r2SCAN meta-GGA gives Ti4Al2CN (P-3m1) an absorption of a small sphere in water (400 to 700 nm) of 14 μm²/μm³ and an absorption of a small sphere in water (700 to 1350 nm) of 6.2 μm²/μm³. r2SCAN meta-GGA predicts that Ru2ZrGa (P4/mmm) has a nearest neighbours (Ru–Ga) of 2.66 Å and a nearest neighbours (Ru–Zr) of 2.78 Å. r2SCAN+rVV10 predicts that K2PdP2S6 (Pnma) has a distance to the next valence band of 0.00 eV. r2SCAN+U gives Sr3FeGe2O9 (P-3m1) a nearest neighbours (Ge–O) of 1.89 Å, a nearest neighbours (Fe–O) of 1.95 Å and a nearest neighbours (Sr–O) of 2.69 Å. r2SCAN meta-GGA gives CaScP (I4/mmm) a wavelength (dip in reflectance) of 570 nm and a reflectance (dip in reflectance) of 21 %. r2SCAN+rVV10 gives Bi3SbTe2 (C2/c) an energy of formation of -0.05 eV per atom. r2SCAN meta-GGA predicts that CrPd3Au2 (Cmmm) has an elastic constant (C11) of 203 GPa, an elastic constant (C12) of 129 GPa, an elastic constant (C13) of 156 GPa, an elastic constant (C22) of 204 GPa, an elastic constant (C23) of 144 GPa and an elastic constant (C33) of 193 GPa. r2SCAN+U predicts that RbTl2WF6 (C2/m) has an other spins edge below the valence band top of 2.76 eV and an other spins edge above the conduction band bottom of 0.07 eV.